Calculated properties

r2SCAN+rVV10 predicts that a neutral missing Cd atom in CdMgSiSe4 (I-4) (μ_Cd at the Cd-rich limit) has an E_f of 3.18 eV. Our DFT code (PBEsol) predicts that Cu: the Cu(111) surface with 1 O and 1 Si added, structure 2f30c5 has an energy difference ΔE with respect to the starting configuration of -0.04 eV. r2SCAN predicts that the (100) surface of Th3P4 (I-43d) (remark: may be polar) has a surface energy γ of 1.29 J m-2. PBEsol predicts that the Sc-first Zr3Si5/Si interface with 1/3 Ga in plane 2 and a doping concentration of 3 × 10²⁰ cm⁻³ has a Fermi level depth in the slab's bands of 0.00 eV. HSE06 predicts that Zn2NI (Pnma) has a calculated direct band gap of 3.06 eV. r2SCAN+rVV10 gives orthorhombic BVO a ΔHf of -2.16 eV/atom. PBE predicts that PbAuNp (F-43m) has a highest magnetic moment on any atom of 3.77 Bohr magnetons, a magnetization of 0.00 T, a magnitude of the spin polarization at the Fermi level of 0.0 % and a lowest energy among non-FM spin configurations, referenced to FM of -26 meV per magnetic atom. HSE (25% exact exchange, 33% in cubic BN) defect energies in mass action predicts that B-doped diamond (C) with a dopant concentration of 10^20.35 cm⁻³, annealed at 700 °C after growth at 1700 °C and a hydrogen pressure of 10^−1 bar (remark: hydrogen from H2 or its compound with the anion, whichever gives it the lower chemical potential) has a common logarithm of the number of holes per cubic centimeter of 19.70, a log₁₀ of the solubility C_sol in cm⁻³ of 19.82 and a supersaturation of the dopant of 0.476 eV. PBE predicts that the (110) facet of BiBa4As (P4/nmm) (same facet, different termination) has a surface energy γ of 0.39 J m-2. r2SCAN+rVV10 gives ZrGaSe (P4/nmm) a mass density of 6.92 g cm⁻³, a signed distance to the hull of all other phases (positive above) of 22 meV per atom and a N(EF) of 0.49 per eV per atom. Our DFT code (r2SCAN) predicts that germanium grown at 610 °C under a hydrogen partial pressure of 10^0 bar with gallium and tin concentrations of 10^20.05 and 10^20 cm⁻³ respectively has a common logarithm of the number of holes per cubic centimeter of 20.05, a thermal ionisation energy of the acceptor of 0.00847 eV and a log10 of the compensating charge concentration in cm⁻³ of 12.04. Our DFT code (HSE06) predicts that the C_B(-1,-2) C_B(0,0) C_N(-1,-2) C_N(0,-1) defect in hBN has a no-phonon line energy of 3.435 eV, a Huang-Rhys coupling constant S of 1.70, a dipole moment change on excitation of 8.83 D and a triplet energy relative to the ground state of 2.80 eV. r2SCAN+rVV10 predicts that MgGaIO6 (P312) has an atomic volume of 10.3 Å³ per atom. r2SCAN+rVV10 gives the (211) surface of La2Pd2Cd (P4/mbm) a surface energy γ of 1.14 J m-2. r2SCAN+rVV10 gives half-Heusler zirconium nickel tin a ΔHf of -0.77 eV/atom. r2SCAN gives SrGaSiH (P3m1) a ΔHf of -0.51 eV/atom. r2SCAN gives ScBaCsGe2O7 (P21/m) an atomic volume of 15.5 Å³ per atom. optB86b-vdW predicts that CsSb4O6I (P6/mmm) has a net magnetic moment μ of 0.00 μB per atom. VASP (PBEsol) gives GaAs, doped with 10^19.2 cm⁻³ Be, grown at 900 °C with anion share 0.4 and 10^−1 bar of hydrogen, annealed at 400 °C a common logarithm of the number of holes per cubic centimeter of 19.20, a thermal ionisation energy of the acceptor of 0.0202 eV, a log10 of the compensating charge concentration in cm⁻³ of 13.94 and a supersaturation of the dopant of -0.772 eV. PET-OMat corrected by r2SCAN+rVV10, by classical dynamics gives TbNa3ICl5 (P3c1) (element: Na, temperature: 600, vacancies: 2) a log10 of the Na tracer diffusion coefficient (or its upper bound) at 600 K with 2% Na vacancies, from MD with a DFT-corrected potential of -5.21 cm²/s, a logarithm of the sodium ion conductivity (or its upper limit) at 600 K with 2% vacancies on the sodium sublattice of -0.56 log₁₀ of S/cm and an Arrhenius activation energy of sodium diffusivity with 2% of sodium sites unoccupied from MD simulations using a DFT-corrected machine-learning potential of 0.30 eV. Our DFT code (r2SCAN) gives anion-initiated GaP on Si7Ge under +1% strain (remark: positive if it keeps its carrier in the second material) a valence band edge offset of 0.111 eV and a CBO of 0.974 eV. r2SCAN gives strontium aluminate (SrAl2O4) (Pnma) a net magnetic moment μ of 0.00 μB per atom. r2SCAN predicts that the (10-10) facet of gold (Au) (P63/mmc) (same facet, different termination) has a surface energy γ of 1.00 J m-2. When Au (Fm-3m) is measured, the mean surface energy is 1.41 J/m² (near melting point). r2SCAN predicts that LuAlI4 (P2/c) has a net magnetic moment μ of 0.00 μB per atom.